First-principles data

[transition-state theory on optB88-vdW//r2SCAN+rVV10] clean (111) surface of copper, (ethylcyclopentadienyl)(pyrrolyl)ruthenium adsorbed, 0.88 nm² supercell, gas pressure 10 Pa (remark: not checked against measurements; a lower, reacted state exists; crowded by its periodic images): log10 of the equilibrium fractional coverage by the intact molecule, ignoring reactions (250 °C) = -0.5
[transition-state theory on optB88-vdW//r2SCAN+rVV10] clean (100) surface of TiN, (benzene)(1,3-cyclohexadiene)ruthenium adsorbed on a full inhibitor layer of aniline (bound by aniline → C6H6N* + ½ H2; 4.5 per nm²), 1.78 nm² supercell, gas pressure 10 Pa (remark: not checked against measurements; with estimated vibrations): log10 of the equilibrium fractional coverage by the intact molecule, ignoring reactions (250 °C) = -8.1
[transition-state theory on optB88-vdW//r2SCAN+rVV10] amorphous SiO2 with a methylated surface, used as a model of SiOCH, having 2.8 Si-CH3 and 1.4 OH per square nanometer, RuO4 adsorbed on a full inhibitor layer of HCOOH (bound by HCOOH + OH* → CHO2* + H2O; 1.4 per nm²), less one molecule per cell,, 1.45 nm² supercell, gas pressure 10 Pa (remark: not checked against measurements; one patch of a glass that a learned potential made; the slab may have a lower form; with estimated vibrations): log10 of the equilibrium fractional coverage by the intact molecule, ignoring reactions (250 °C) = -5.9
[transition-state theory on HSE06-D3(BJ)//r2SCAN+rVV10] (0001) surface of β-Si3N4 with 6.0 OH and 6.0 NH groups per square nanometre, pyridine adsorbed, 1.50 nm² supercell, gas pressure 10 Pa (remark: not checked against measurements; the slab has a lower form): log10 of the equilibrium fractional coverage by the intact molecule, ignoring reactions (250 °C) = -4.9
[transition-state theory on optB88-vdW//r2SCAN+rVV10] clean (110) surface of molybdenum, 3-hexyne adsorbed, 1.12 nm² supercell, gas pressure 10 Pa (remark: not checked against measurements): log10 of the equilibrium fractional coverage by the intact molecule, ignoring reactions (250 °C) = 0.0
[transition-state theory on r2SCAN+rVV10] clean (110) surface of tungsten, HfI4 adsorbed on a full inhibitor layer of butanal (bound by butanal → C4H7O* + ½ H2; 4.0 per nm²), less one molecule per cell,, 1.48 nm² supercell, gas pressure 10 Pa (remark: not checked against measurements; with estimated vibrations): log10 of the equilibrium fractional coverage by the intact molecule, ignoring reactions (250 °C) = 0.0
[transition-state theory on r2SCAN+rVV10] amorphous Al2O3 with 7.2 OH per 100 Å² of surface, dicarbonyl(methylcyclopentadienyl)(nitrosyl)molybdenum adsorbed on a full inhibitor layer of acetylacetone (enol) (bound by Hacac + OH* → C5H7O2* + H2O; 3.6 per nm²), 1.11 nm² supercell, gas pressure 10 Pa (remark: not checked against measurements; one patch of a glass that a learned potential made; the slab has a lower form; with estimated vibrations): log10 of the equilibrium fractional coverage by the intact molecule, ignoring reactions (250 °C) = -8.7
[transition-state theory on rev-vdW-DF2//r2SCAN+rVV10] bare Ru(0001), HfCl4 adsorbed on a full inhibitor layer of isopropanol (bound by iPrOH → C3H7O* + ½ H2; 3.8 per nm²), 1.57 nm² cell, gas at 10 Pa (remark: not checked against measurements; it binds more strongly between the inhibitors; rates may be too high at low temperature; with estimated vibrations): log10 of the equilibrium fractional coverage by the intact molecule, ignoring reactions (250 °C) = -10.2
[transition-state theory on rev-vdW-DF2//r2SCAN+rVV10] amorphous HfO2 with 6.7 OH per 100 Å² of surface, MoCl5 adsorbed on a full inhibitor layer of butylphosphonic acid (bound by BuPO3H2 + OH* → PC4H10O3* + H2O; 3.3 per nm²), 1.19 nm² supercell, gas pressure 10 Pa (remark: not checked against measurements; one patch of a glass that a learned potential made; the adsorbed precursor has a lower state, perhaps behind a barrier; with estimated vibrations): log10 of the equilibrium fractional coverage by the intact molecule, ignoring reactions (400 °C) = -9.6